| Crystal | Theory | Remark | Result |
|---|---|---|---|
| cubic silver (111) deposited on rhombohedral boron subphosphide (0001) | r²SCAN+rVV10 | this method failed a lab check: work of separation | work of separation W_sep 2.35 J m-2 |
| cubic boron nitride (100) deposited on tetragonal BST50 (110) [perovskite (100)] | r²SCAN+rVV10 | - | work of separation W_sep 3.03 J m-2; d_min (film–substrate) 1.37 Å; interface dipole 0.0825 eV |
| monoclinic Ni5Ge3 (100) deposited on tetragonal V3B2 (100) | r²SCAN+rVV10 | - | work of separation W_sep 5.30 J m-2; d_min (film–substrate) 2.01 Å; contact potential difference Φ(Ni5Ge3) − Φ(V3B2) 0.639 eV |
| cubic lithium iodide (100) deposited on cubic lead sulfide (100) | r²SCAN+rVV10 | - | work of separation W_sep 0.484 J m-2; d_min (film–substrate) 2.58 Å; interface dipole 0.865 eV |
| rhombohedral cesium dichloroiodide (01-12) deposited on rhombohedral Ba3Nb2O8 (0001) | r²SCAN+rVV10 | - | work of separation W_sep 0.221 J m-2; d_min (film–substrate) 3.24 Å; interface dipole 0.581 eV |
| Fm-3m Pt(111) on Fd-3m LaMg2(111), fit 2 | r²SCAN+rVV10 | - | work of separation W_sep 4.45 J m-2; d_min (film–substrate) 2.60 Å; contact potential difference Φ(Pt) − Φ(LaMg2) 2.67 eV |
| trigonal hafnium disulfide (0001) deposited on orthorhombic silver thiophosphate (010) | r²SCAN+rVV10 | - | work of separation W_sep 0.259 J m-2; d_min (film–substrate) 3.05 Å; interface dipole -0.440 eV |
| hexagonal molybdenum disulfide (0001) deposited on cubic calcium selenide (100) | r²SCAN+rVV10 | - | work of separation W_sep 0.342 J m-2; d_min (film–substrate) 3.35 Å; interface dipole 0.228 eV |
| tetragonal zirconium silicate (100) deposited on orthorhombic KAs (010) | r²SCAN+rVV10 | - | work of separation W_sep 0.304 J m-2; d_min (film–substrate) 2.63 Å; interface dipole 1.08 eV |
| titanium dioxide (110) (brookite structure)/palladium (001) interface | r²SCAN+rVV10 | this method failed a lab check: a work of adhesion's change between two substrates | work of separation W_sep 1.18 J m-2; effective work of adhesion min(W_sep, 2γ_metal) 1.18 J m-2; contact angle θ 116 degrees |
| cubic silver (111) deposited on cubic calcium (111) | r²SCAN+rVV10 | - | work of separation W_sep 1.85 J m-2; d_min (film–substrate) 2.83 Å; contact potential difference Φ(Ag) − Φ(Ca) 1.37 eV |
| P-6m2 ZrTe(10-10) on P63/mmc Ru(0001), fit 2 | r²SCAN+rVV10 | - | work of separation W_sep 2.04 J m-2; d_min (film–substrate) 2.53 Å; contact potential difference Φ(ZrTe) − Φ(Ru) -0.459 eV |
| tetragonal titanium trialuminide (001) deposited on tetragonal thulium oxyiodide (001), fit 2 | r²SCAN+rVV10 | this method failed a lab check: work of separation | work of separation W_sep 0.302 J m-2 |
| cubic niobium (110) deposited on orthorhombic barium titanate (010) | r²SCAN+rVV10 | this method failed a lab check: work of separation | work of separation W_sep 2.09 J m-2 |
| orthorhombic Ru2Si (001) deposited on tetragonal Sr2Nb5O9 (001), fit 2 | r²SCAN+rVV10 | - | work of separation W_sep 1.73 J m-2; d_min (film–substrate) 2.26 Å; contact potential difference Φ(Ru2Si) − Φ(Sr2Nb5O9) 1.78 eV |
| cubic sodium iodide (100) deposited on tetragonal CdZnTe2 (001) [zincblende (100)] | r²SCAN+rVV10 | - | work of separation W_sep 0.361 J m-2; d_min (film–substrate) 3.17 Å; interface dipole -0.854 eV |
| orthorhombic barium titanate (100) deposited on cubic copper(I) bromide (100), fit 2 | r²SCAN+rVV10 | - | work of separation W_sep 0.792 J m-2; d_min (film–substrate) 1.88 Å; interface dipole -0.127 eV |
| hexagonal ZrNi3 (0001) deposited on cubic lead selenide (111) | r²SCAN+rVV10 | this method failed a lab check: work of separation | work of separation W_sep 1.74 J m-2 |
| hexagonal V2GaC (0001) deposited on cubic beryllium selenide (110) | r²SCAN+rVV10 | this method failed a lab check: work of separation | work of separation W_sep 2.06 J m-2 |
| rhombohedral strontium nitride bromide (10-11) deposited on monoclinic Cu2SiS3 (010) | r²SCAN+rVV10 | - | work of separation W_sep 0.523 J m-2; d_min (film–substrate) 2.32 Å; interface dipole -1.46 eV |
| cubic RbHgF3 (110) deposited on tetragonal copper indium diselenide (110) | r²SCAN+rVV10 | - | work of separation W_sep 0.898 J m-2; d_min (film–substrate) 2.05 Å; interface dipole 0.294 eV |
| hexagonal CoSn (20-21) deposited on tetragonal yttrium disilicide (103) | r²SCAN+rVV10 | - | work of separation W_sep 2.09 J m-2; d_min (film–substrate) 2.14 Å; contact potential difference Φ(CoSn) − Φ(YSi2) 0.416 eV |
| P63/mmc WSe2(0001) on P-3m1 SnS2(0001) | r²SCAN+rVV10 | - | work of separation W_sep 0.279 J m-2; d_min (film–substrate) 3.53 Å; interface dipole -0.218 eV |
| orthorhombic cadmium diphosphide (100) deposited on cubic boron phosphide (110) | r²SCAN+rVV10 | - | work of separation W_sep 0.978 J m-2; d_min (film–substrate) 2.00 Å; interface dipole -1.00 eV |